First-principles data

crystal; symmetry; system; theory; remark; result
NiCdF6; R-3; neutral Cd-on-Ni antisite, 32-atom cell; DD-r²SCANH; -; "theoretical gap between filled and empty levels 2.523 eV; net spin moment of the cell 2 μB; largest spin moment on one atom 0.312 μB"
intermetallic Ba3Sn5; Cmcm, no. 63; Ca on the Ba site (10-fold site), sublattice concentration 1/12; HSE; -; theoretical gap between filled and empty levels 0.000 eV
Cl12 Sb1 Se23; Cm, no. 8; -; rVV10; -; theoretical gap between filled and empty levels 0.000 eV
Ga2Al4P3Sb3; P-4m2; neutral Al vacancy (site 1 of 2), 24-atom cell; GGA-PBEsol; doubtful: the moment doesn't fit the electron count, so bands are partly filled on this k-mesh; theoretical gap between filled and empty levels 0.000 eV
Ga2 In5 P3 Sb4; Cm, no. 8; neutral In interstitial, simulation box of 42 atoms; GGA-PBEsol; -; theoretical gap between filled and empty levels 0.000 eV
As4 Ge1 Hg2 Sn1; I-4, no. 82; Ga on the Hg site (site 1 of 2), sublattice concentration 1/8; HSE; -; theoretical gap between filled and empty levels 0.000 eV
anti-bixbyite Zn3N2; -; Co on the Zn site, sublattice concentration 1/24; r²SCAN; -; theoretical gap between filled and empty levels 0.000 eV
zinc-blende HgSe; F-43m; W substituting for Hg, 1 in 16; HSEsol; doubtful: the moment doesn't fit the electron count, so bands are partly filled on this k-mesh; "theoretical gap between filled and empty levels 0.000 eV; net spin moment of the cell 1.75 μB; largest spin moment on one atom 1.259 μB"
Rh2O3(II)-type Al2O3; -; vanadium on the Al site, with 12.5% vanadium; GGA-PBEsol; -; theoretical gap between filled and empty levels 0.057 eV
Ga8PAs7; R3; Al substituting for Ga (site 2 of 4), 1 in 16; HSE; -; theoretical gap between filled and empty levels 0.200 eV
UCd2O5; C2/c; N substituting for O (site 2 of 3), 1 in 20; HSE; -; "theoretical gap between filled and empty levels 2.070 eV; net spin moment of the cell 1 μB; largest spin moment on one atom 0.660 μB"
calcium lanthanum iron oxide (Ca2LaFeO6); R-3, no. 148; Co on the Fe site, sublattice concentration 1/4; B3LYP; not the ground state; "theoretical gap between filled and empty levels 1.995 eV; net spin moment of the cell 11 μB; largest spin moment on one atom 2.710 μB"
Li2In2STe3; C2; Sb substituting for Te (site 1 of 2), 1 in 12; HSE; -; "theoretical gap between filled and empty levels 1.067 eV; net spin moment of the cell 1 μB; largest spin moment on one atom 0.408 μB"
K2AuAgO4; Amm2; neutral Au vacancy, 32-atom cell; DD-RSH-CAM; -; "theoretical gap between filled and empty levels 2.050 eV; net spin moment of the cell 3 μB; largest spin moment on one atom 0.917 μB"
Ag3 As1 O4; P-1, no. 2; -; WC; -; theoretical gap between filled and empty levels 0.050 eV
sodium neptunium oxide (Na4NpO5); I4/m, no. 87; -; MVS; -; theoretical gap between filled and empty levels 2.746 eV